DFT (r2SCAN) predicts that neutral antisite Ru on the Ti sublattice (Ru_Ti) (next to 1 Al, 8 Ru and 5 Ti) in Al3Ru8Ti5 (P2/m, monoclinic) (32-atom supercell, elemental reference states) has a formation enthalpy of 2.83 eV.

DFT (PBEsol) predicts that a Cd substitutional on Mg (Cd_Mg) in Ag3Pd2Mg3 (P-62m, hexagonal) (on 1 of 9 sublattice sites) has a substitution energy E_sub of 0.44 eV.

r2SCAN+rVV10 gives a neutral Ta self-interstitial (Ta_i) in W3TaS3Se5 (Cm, monoclinic) (cell size N_atoms = 24) (remark: doubtful: the cells may differ in a second way, such as a distortion that only some of them made, so their differences needn't come from the stated change) a displacement d_max of the most displaced host atom of 0.884 Å.

hybrid DFT (HSE06) gives a S substitutional on P (S_P) in ZrHfAsP (P-6m2, hexagonal) (on 1 of 8 sublattice sites) a DOS near E_F (about ±0.4 eV) of 0.234 states/eV per atom.

DFT (PBEsol) gives HfZr2Cr2N5 (C2/m) a wavenumber of the lowest-lying optical phonon at the Brillouin zone centre (negative if imaginary) of 136.6 cm-1.

hybrid DFT (HSE06) predicts that a neutral C vacancy (site 2 of 3) in Nb6C3N (R3) (40-atom cell, from the pure elements) (remark: doubtful: it includes the strain energy of another functional's geometry) has a formation enthalpy of 1.54 eV.

r2SCAN+rVV10 predicts that Cu3AgNi (R3m, rhombohedral) has a DOS near E_F (about ±0.2 eV) of 0.442 states/eV per atom, a spin polarization P close to the Fermi level of -28.15 % and a maximum atom-resolved spin moment of 0.479 μB.

r2SCAN+SOC predicts that BiBaK(11-20) surface (P6_3/mmc, hexagonal) (film thickness 12.1 Å) has a surface energy σ of 0.42 J/m².

DFT (PBEsol) predicts that a slab model of the (110) surface of ZrMnSrN3 (approximately 9 Å thick, indexed in the ordered unit cell, with Pb on the outermost Sr sites) (remark: doubtful) has a maximum atom-resolved spin moment of 2.002 μB.

DFT (r2SCAN) predicts that a neutral Pt-site vacancy (v_Pt) (site 4 of 5) in Pt14CoV (P4/mmm, tetragonal) (cell size N_atoms = 32) has a DOS near E_F (about ±0.4 eV) of 1.034 states/eV per atom, a spin polarization P close to the Fermi level of -7.15 %, a total spin moment m_s of the cell of 5.508 μB and a maximum atom-resolved spin moment of 2.300 μB.

hybrid DFT (HSE06) predicts that the (11-20) surface of SrLaPt2P2 (P-3m1) (6.2 Å film) has a calculated band-gap energy of 0.00 eV.

MS-B86bl gives Cu8Au2Ge(1 0 0) surface (C2/m, monoclinic) (film thickness 12.6 Å) (remark: doubtful: it includes the strain energy of another functional's geometry) a surface energy σ of 1.12 J/m².

DFT (r2SCAN) predicts that Al4Cu4Pd4Ti2ZrHf (I-42m, tetragonal) has a calculated band-gap energy of 0.00 eV.

vdW-DF2 gives UBiTe (P4/nmm) a calculated band-gap energy of 0.00 eV.

DFT (r2SCAN) gives a Se substitutional on N (Se_N) in MAX-phase AlTi2N (on 1 of 8 sublattice sites) a DOS near E_F (about ±0.4 eV) of 0.448 states/eV per atom.

MS0 predicts that a neutral Mo-on-Ta antisite (next to 4 Mo and 4 Ta) in Ta3Mo (Fm-3m) (32-atom cell) has a DOS near E_F (about ±0.4 eV) of 0.999 states/eV per atom.

PET-OMat-S (machine-learned potential) gives a neutral N interstitial in Ca2Au3InAl4 (P-4m2) (30-atom cell, from the pure elements) a formation enthalpy of -0.46 eV.

rVV10 predicts that a two-dimensional structure of NbAsSe5 (P2_1/m, monoclinic) (2-layer stack) has a work function Φ of 4.94 eV.

SevenNet-l3i5 (machine-learned potential) gives Ni6MnSb (P-6m2, hexagonal) (remark: not the ground state) a ΔE_f of -0.10 eV per atom.

vdW-DF-cx gives SnMg2SiP4 (I-4, tetragonal) (remark: doubtful: it includes the strain energy of another functional's geometry) a ΔE_f of -0.36 eV per atom.

N12-SX predicts that Sn2Se3 (R-3c) has a calculated band-gap energy of 0.00 eV.

DFT (r2SCAN) predicts that AlRu3NbTi (Amm2, orthorhombic) has a ΔE_f of -0.73 eV per atom.

hybrid DFT (HSE06) predicts that LaYO3 (C2/m) (remark: doubtful) has a directionally averaged hole effective mass (harmonic mean) of 1.883 mₑ.

DFT (r2SCAN) predicts that LaVNiP2 (I-4m2) has a ΔE_f of -1.13 eV per atom.